Simulation summary

At the r2SCAN on HSE06 geometries level, an Al dopant on a Zr site in monoclinic hafnium zirconate (space group Pc) (polar orthorhombic phase, Hf and Zr in alternate (001) planes, charge +1, spin 1, about C1 symmetry, nucleus: O with 2 Hf at 2.02 to 2.21 Å and 1 Zr at 2.15 Å, 2.65 Å from the atom with the most spin) (remark: a lower, rearranged state exists; in a test radical the isotropic part was over 25% off the all-electron value) shows a ¹⁷O isotropic hyperfine coupling constant of -6.57 MHz and an A<sub>dip</sub>(¹⁷O) (A∥ = A<sub>iso</sub> + 2A_dip) of -6.44 MHz.
According to PBEsol on HSE06 geometries, a Cu dopant on a Ti site in anatase titania (space group I4<sub>1</sub>/amd) (charge +2, spin 5/2, about Cs symmetry, nucleus: O with 1 Cu at 2.01 Å and 2 Ti at 2.08 to 2.16 Å, 2.01 Å from the atom with the most spin, mean of 2 alike) (remark: a lower, rearranged state exists) has a ¹⁷O isotropic hyperfine coupling constant of -11.1 MHz, an A<sub>dip</sub>(¹⁷O) (A∥ = A<sub>iso</sub> + 2A_dip) of -16.6 MHz, an eQV_zz/h at the ¹⁷O nucleus of -7.86 MHz and a Voronoi spin population of the atom of 0.858 electrons.
At the HSE06 level, a native O interstitial neighboring an Al dopant on a Ga site in beta-gallia (space group C2/m) (charge +1, spin 1/2, on the Ga site with 6 O at a mean 2.00 Å, about C1 symmetry, nucleus: O with 1 O at 1.31 Å and 2 Ga at 2.06 Å, part of the defect, 1.31 Å from the atom with the most spin) shows a ¹⁷O isotropic hyperfine coupling constant of -43.1 MHz, an A<sub>dip</sub>(¹⁷O) (A∥ = A<sub>iso</sub> + 2A_dip) of -75.6 MHz, an eQV_zz/h at the ¹⁷O nucleus of -13.2 MHz, an asymmetry parameter η of 0.68, a Voronoi spin population of the atom of 0.411 electrons and a s-orbital spin population in the atom's PAW sphere of 0.008 electrons.
According to PBEsol on HSE06 geometries, Au at an interstitial site in low quartz (silicon dioxide) (charge 0, spin 1/2, about C1 symmetry, nucleus: O with 2 Si at 1.62 to 1.63 Å, 2.65 Å from the atom with the most spin) (remark: this charge is never the stable one) has a ¹⁷O isotropic hyperfine coupling constant of -18.8 MHz, an A<sub>dip</sub>(¹⁷O) (A∥ = A<sub>iso</sub> + 2A_dip) of -2.51 MHz, an eQV_zz/h at the ¹⁷O nucleus of -5.25 MHz and a Voronoi spin population of the atom of 0.024 electrons.
At the DD-PBE0 on HSE06 geometries level, C on O's site in MgO (space group Fm-3m) (charge 0, spin 1, about D3d symmetry, nucleus: O with 6 Mg at 2.10 to 2.14 Å, 2.97 Å from the atom with the most spin, mean of 6 alike) shows a ¹⁷O isotropic hyperfine coupling constant of -8.89 MHz, an A<sub>dip</sub>(¹⁷O) (A∥ = A<sub>iso</sub> + 2A_dip) of -3.18 MHz, an eQV_zz/h at the ¹⁷O nucleus of 0.30 MHz and a Voronoi spin population of the atom of 0.036 electrons.
According to HSE06, a native O interstitial neighboring Ga on the Zn site in monoclinic indium gallium zinc oxide (space group P2/m) (Ga and Zn ordered in rows, charge 0, spin 1/2, about C1 symmetry, nucleus: O with 2 Ga at 1.81 to 1.91 Å and 1 Zn at 2.13 Å, 2.09 Å from the atom with the most spin) (remark: this charge is never the stable one) has a ¹⁷O isotropic hyperfine coupling constant of -88.4 MHz, an A<sub>dip</sub>(¹⁷O) (A∥ = A<sub>iso</sub> + 2A_dip) of -64.8 MHz, an eQV_zz/h at the ¹⁷O nucleus of -4.94 MHz, an asymmetry parameter η of 0.72, a Voronoi spin population of the atom of 0.388 electrons and a s-orbital spin population in the atom's PAW sphere of 0.013 electrons.
According to DD-PBE0 on HSE06 geometries, N on O's site in HfSiO4 (space group I41/amd) (charge +2, spin 1/2, about C1 symmetry, nucleus: O with 1 N at 1.41 Å, 1 Si at 1.77 Å and 2 Hf at 2.46 to 2.49 Å, 1.41 Å from the atom with the most spin) (remark: a lower, rearranged state exists) has a ¹⁷O isotropic hyperfine coupling constant of -15.5 MHz, an A<sub>dip</sub>(¹⁷O) (A∥ = A<sub>iso</sub> + 2A_dip) of -14.2 MHz, an eQV_zz/h at the ¹⁷O nucleus of -13.0 MHz and a Voronoi spin population of the atom of 0.066 electrons.
At the r2SCAN on HSE06 geometries level, a Se dopant on an O site in wurtzite zinc(II) oxide (charge +1, spin 1/2, about C1 symmetry, nucleus: O with 4 Zn at 1.95 to 1.99 Å, 3.27 Å from the atom with the most spin) (remark: in a test radical the isotropic part was over 25% off the all-electron value) shows a ¹⁷O isotropic hyperfine coupling constant of -13.2 MHz and an A<sub>dip</sub>(¹⁷O) (A∥ = A<sub>iso</sub> + 2A_dip) of -10.9 MHz.
At the PBEsol on HSE06 geometries level, H at an interstitial site neighboring a F dopant on an O site in corundum (aluminium oxide) (charge +1, spin 1/2, about C1 symmetry, nucleus: O with 4 Al at 1.86 to 1.99 Å and 1 H at 1.99 Å, 1.99 Å from the atom with the most spin) (remark: this charge is never the stable one) shows a ¹⁷O isotropic hyperfine coupling constant of -49.3 MHz, an A<sub>dip</sub>(¹⁷O) (A∥ = A<sub>iso</sub> + 2A_dip) of -12.9 MHz, an eQV_zz/h at the ¹⁷O nucleus of 2.15 MHz and a Voronoi spin population of the atom of 0.075 electrons.
At the DD-PBE0 on HSE06 geometries level, a vacancy of O next to a vacancy of O in monoclinic ZrO2 (space group P21/c) (charge -1, spin 1/2, on the O site with 4 Zr at a mean 2.21 Å and the O site with 4 Zr at a mean 2.21 Å, about Ci symmetry, nucleus: O with 3 Zr at 2.05 to 2.13 Å, 3.66 Å from the atom with the most spin, mean of 2 alike) shows a ¹⁷O isotropic hyperfine coupling constant of -3.25 MHz, an A<sub>dip</sub>(¹⁷O) (A∥ = A<sub>iso</sub> + 2A_dip) of -1.52 MHz, an eQV_zz/h at the ¹⁷O nucleus of 0.54 MHz and a Voronoi spin population of the atom of 0.028 electrons.
At the DD-PBE0 on HSE06 geometries level, a vacancy of La next to a vacancy of O in hexagonal La2O3 (space group P-3m1) (charge -2, spin 1/2, on the O site with 4 La at a mean 2.39 Å, about Cs symmetry, nucleus: O with 4 La at 2.34 to 2.42 Å, 2.34 Å from the atom with the most spin, mean of 2 alike) shows a ¹⁷O isotropic hyperfine coupling constant of -3.33 MHz, an A<sub>dip</sub>(¹⁷O) (A∥ = A<sub>iso</sub> + 2A_dip) of -1.57 MHz, an eQV_zz/h at the ¹⁷O nucleus of -0.53 MHz and a Voronoi spin population of the atom of 0.058 electrons.
According to PBEsol on HSE06 geometries, a Co dopant on a Hf site in monoclinic hafnium dioxide (charge +1, spin 1, about C1 symmetry, nucleus: O with 1 Co at 1.83 Å and 2 Hf at 2.11 to 2.16 Å, 1.83 Å from the atom with the most spin) (remark: a lower, rearranged state exists; the ground state is unsure; another electronic state than HSE06's) has a ¹⁷O isotropic hyperfine coupling constant of -3.93 MHz, an A<sub>dip</sub>(¹⁷O) (A∥ = A<sub>iso</sub> + 2A_dip) of -11.5 MHz, an eQV_zz/h at the ¹⁷O nucleus of -5.48 MHz and a Voronoi spin population of the atom of 0.130 electrons.
At the PBEsol on HSE06 geometries level, an oxygen–indium divacancy in c-indium sesquioxide (charge 0, spin 1/2, on the In site with 6 O at a mean 2.19 Å, about C1 symmetry, nucleus: O with 3 In at 2.11 to 2.13 Å, 2.99 Å from the atom with the most spin) (remark: this charge is never the stable one) shows a ¹⁷O isotropic hyperfine coupling constant of -5.00 MHz, an A<sub>dip</sub>(¹⁷O) (A∥ = A<sub>iso</sub> + 2A_dip) of -12.3 MHz, an eQV_zz/h at the ¹⁷O nucleus of 2.92 MHz and a Voronoi spin population of the atom of 0.080 electrons.